First-principles data

An Au dopant on a Cd site in LiCd₂GaS₄ (space group I-42m) (1 in every 8 substituted) was studied in DFT (r2SCAN) (remark: doubtful), where its total magnetic moment per cell equals 0.340 μB and its largest on-site spin moment equals 0.095 μB.
A neutral S monovacancy (site 2 of 4) in AgPS₄ (space group P-1) (36 atoms per supercell) was studied in r2SCAN+D4 (remark: doubtful), where its total magnetic moment per cell equals 0.000 μB.
A Lu dopant on a Hf site (8-fold site) in Hf₃GeO₈ (space group I-42m) (1 in every 12 substituted) was studied in v2-sregTM (remark: doubtful: the moment doesn't fit the electron count, so bands are partly filled on this k-mesh), where its total magnetic moment per cell equals 0.833 μB and its largest on-site spin moment equals 0.056 μB.
Neutral Th on the K site (site 2 of 2) in K₂ThSnSe₄ (space group P2/m) (32 atoms per supercell) was studied in DFT (r2SCAN) (remark: doubtful), where its total magnetic moment per cell equals 0.166 μB and its largest on-site spin moment equals 0.039 μB.
A neutral N monovacancy (next to 1 Al and 3 Ga) in Ga₅AlN₄P₂ (space group P3) (36 atoms per supercell) was studied in DFT (PBEsol) (remark: doubtful), where its total magnetic moment per cell equals 0.185 μB and its largest on-site spin moment equals 0.016 μB.
Y3MnAlS7 (space group P63) was studied in HSE12, where its total magnetic moment per cell equals 10 μB and its largest on-site spin moment equals 4.486 μB.
A Sb dopant on a Si site in high-pressure clinoenstatite (MgSiO₃) (space group C2/c) (1 in every 12 substituted) was studied in PBEsol+D3, where its total magnetic moment per cell equals 1 μB and its largest on-site spin moment equals 0.297 μB.
Within r2SCAN+rVV10, a neutral Ca monovacancy in Ca₂PbI₆ (space group P-31m) (27 atoms per supercell) (remark: doubtful) is found to have a total magnetic moment per cell of 0.249 μB and a largest on-site spin moment of 0.038 μB.
A P dopant on a S site in LiAgAl₂S₄ (space group I-4) (1 in every 16 substituted) was studied in r2SCAN+D3(BJ)-ATM, where its total magnetic moment per cell equals 1 μB and its largest on-site spin moment equals 0.370 μB.
A Zn dopant on a Co site (13-fold site) in Ti₅Co₄Pd (space group P4/mmm) (1 in every 16 substituted) was studied in BEEF-vdW (remark: doubtful), where its total magnetic moment per cell equals 11.66 μB.
Within DFT (r2SCAN), a Rh dopant on an Al site (next to 1 N) in Al₆C₃N₂ (space group R-3m) (1 in every 24 substituted) (remark: doubtful: the moment doesn't fit the electron count, so bands are partly filled on this k-mesh) is found to have a total magnetic moment per cell of 2.996 μB and a largest on-site spin moment of 1.329 μB.
Te substituting for I (site 2 of 4) in RaI4 (space group P-1) (1 in 24) was studied in DFT (r2SCAN), where its total magnetic moment per cell equals 1 μB and its largest on-site spin moment equals 0.490 μB.
Within DFT (r2SCAN), neutral Rb on the La site in Rb₂LaBiSe₄ (space group P2/m) (32 atoms per supercell) (remark: doubtful: the moment doesn't fit the electron count, so bands are partly filled on this k-mesh) is found to have a total magnetic moment per cell of 1.745 μB and a largest on-site spin moment of 0.101 μB.
Within r2SCAN+D4, a neutral As vacancy (next to 3 Al and 1 In) in InAl3P2As2 (space group P3m1) (72-atom cell) (remark: doubtful: the moment doesn't fit the electron count, so bands are partly filled on this k-mesh) is found to have a total magnetic moment per cell of 0.750 μB and a largest on-site spin moment of 0.076 μB.
An As dopant on a Se site in a sheet of Bi₂S₂Se (1 in every 7 substituted) was studied in PBEsol+D3(BJ), where its total magnetic moment per cell equals 1 μB and its largest on-site spin moment equals 0.155 μB.
Within PBEsol+SOC, a Na dopant on a Ba site in Ba₂LaRuO₆ (space group P-1) (1 in every 6 substituted) (remark: not the ground state) is found to have a total magnetic moment per cell of 7.917 μB, a largest on-site spin moment of 1.791 μB and a largest single-atom μ_orb (magnitude) of 0.105 μB.